GFN1-xTB (tight binding) run on 2H-WSe2 in P63/mmc, no. 194, +1% (0001) biaxial strain, out-of-plane dimension fixed finished: energy relative to the unstrained cell = 2.386 meV/atom, mean in-plane stress, positive in tension = 1.972 GPa
LDA run on KF in Fm-3m, +1.5% uniaxial strain along [111], other dimensions held finished: energy relative to the unstrained cell = 0.360 meV/atom, uniaxial stress, positive in tension = 0.923 GPa
MACE-MPA-0 (machine-learned potential) run on Pb2TiSnO6 in I4mm, +0.5% biaxial strain in the (001) plane finished: energy relative to the unstrained cell = 0.443 meV/atom, mean in-plane stress, positive in tension = 0.950 GPa
GFN1-xTB (tight binding) run on W4S3Se5 in P3m1, no. 156, ε_biax = -3% in the (0001) plane finished: energy relative to the unstrained cell = 23.26 meV/atom, mean in-plane stress, positive in tension = -7.298 GPa